DFT results

According to r²SCAN, Pb₂HgBa₄ in R3̄m, no. 166 (remark: doubtful) has a hole effective mass (harmonic mean over directions) of 0.848 mₑ.
At the PBEsol level, Al₃InSbAs₃ in P3m1, no. 156 (+1% biaxial strain in the (0001) plane) shows a hole effective mass (harmonic mean over directions) of 0.182 mₑ, an elastic strain energy of 2.084 meV atom⁻¹ and a mean in-plane stress σ_∥ (positive = tensile) of 1.296 GPa.